{"compound": "boron nitride", "space_group": "F-43m", "system": "B primary knock-on atom (PKA), bonded to 4 N, 184-atom cell at 0 K, kicked along [-1 0.15 0.55], 46° from pointing at a bonded neighbour, on a line that passes 0.7 Å from the N atom 2.9 Å ahead, one trajectory after a recoil of 97.2 eV", "method": "r²SCAN molecular dynamics", "kinetic energy of the struck atom (at 258.46 fs) [eV]": 0.06}